Simulation summary

With DFT (r2SCAN), we obtain for Ti2Pt2Cu2InAl (space group P-4m2) an average interband ε₂ between 800 and 2500 nm of 25.
With DFT (r2SCAN), we obtain for double perovskite calcium magnesium tungstate a B_0 of 150 GPa.
Calculations on Au1 Te3 Th1 Tl1 (space group Cmcm) with r2SCAN+rVV10 yield a mean net atomic charge of Tl from Bader analysis of 0.53 e, a mean net atomic charge of Au from Bader analysis of -0.46 e, a mean net atomic charge of Th from Bader analysis of 2.02 e and a mean net atomic charge of Te from Bader analysis of -0.70 e.
Calculations on Na2Li2PbO4 (space group C2/m) with DFT (r2SCAN) yield an energy above the hull (EAH) of 28 meV per atom, an E_coh per atom of 3.79 eV atom⁻¹, a crystallographic density D_x of 4.87 g cm⁻³ and a ΔE_f with SOC of -1.603 eV atom⁻¹.
With r2SCAN+rVV10, we obtain for C20H18F8I2N4O2 (space group P-1) a mean net atomic charge of C from Bader analysis of 0.54 e, a mean net atomic charge of H from Bader analysis of 0.11 e, a mean net atomic charge of O from Bader analysis of -1.26 e, a mean net atomic charge of N from Bader analysis of -1.32 e, a mean net atomic charge of I from Bader analysis of 0.21 e and a mean net atomic charge of F from Bader analysis of -0.67 e.
Calculations on InPuSn2Cl8 (space group P-1) with r2SCAN+rVV10 yield a Pu-site μ_spin magnitude (incl. SOC) of 4.55 μ_B and a total spin magnetization with SOC of 4.85 μB per formula unit.
With DFT (r2SCAN), we obtain for Co1 Ir1 Mn1 V1 (space group Pmmm) a C11 of 316 GPa, a C12 of 207 GPa, a C13 of 161 GPa, a C22 of 384 GPa, a C23 of 80.0 GPa and a C33 of 377 GPa.
Calculations on Cu2AuF6 (space group C2/c) with r2SCAN+U yield an electron occupation of the 3d subshell per copper atom of 9.1, a Cu 3d-band center vs. VBM (occupied states) of -4.19 eV, an electron occupation of the 5d subshell per gold atom of 9.1, an Au 5d-band center vs. VBM (occupied states) of -2.74 eV, an electron occupation of the 2p subshell per fluorine atom of 5.7 and a F 2p-band center vs. VBM (occupied states) of -4.49 eV.
With DFT (r2SCAN), we obtain for Au2 Mn1 Zr6 (space group P-62m) a R(450 nm) of 52 %, a R(550 nm) of 51 %, a R(633 nm) of 54 % and a R(650 nm) of 55 %.
Calculations on α-NbPd3 with DFT (r2SCAN) yield a mean net atomic charge of Nb from Bader analysis of 1.50 e and a mean net atomic charge of Pd from Bader analysis of -0.50 e.
With r2SCAN+rVV10, we obtain for C13H18N2O2S (space group P-1) an electron occupation of the 2p subshell per carbon atom of 2.9, a C 2p-band center vs. VBM (occupied states) of -4.56 eV, an electron occupation of the 1s subshell per hydrogen atom of 0.7, a H 1s-band center vs. VBM (occupied states) of -5.13 eV, an electron occupation of the 2p subshell per oxygen atom of 4.8 and an O 2p-band center vs. VBM (occupied states) of -3.63 eV.
With DFT (r2SCAN), we obtain for Sr3ZnRu2O9 (space group P-3m1) a hydrostatic pressure coefficient of the energy gap of -3.9 meV/GPa, a calculated slope of E_g versus the natural logarithm of volume of 0.63 eV, a calculated change in the smallest direct energy gap per unit volumetric strain of 0.51 eV, a d ln μ/d ln V of the magnetic moment μ of 0.36 and an inverse volume compressibility of 162 GPa.
With DFT (r2SCAN), we obtain for Pd2 Sc5 (space group Cccm) a NN Sc–Pd separation of 2.62 Å.
Calculations on ScCrI6 (space group P-31m) with hybrid DFT (HSE06) yield a calculated direct band gap of 1.96 eV and a calculated E_g^SOC of 1.72 eV.
With r2SCAN+SOC, we obtain for Cu4 In2 Mn1 Ti1 (space group P4/mmm) a total spin magnetisation (μ₀M_spin) of 0.42 T.
Calculations on Li4RhZrO6 (space group C2) with DFT (r2SCAN) yield a Rh-site V_zz of -16.5 ×10²¹ V/m², a quadrupole asymmetry parameter for rhodium of 0.02, a Zr-site V_zz of 2.38 ×10²¹ V/m², a quadrupole asymmetry parameter for zirconium of 0.41, a magnitude of e²qQ/h at the Zr site of 10.1 MHz and a highest ν_NQR(Zr) of 2.94 MHz.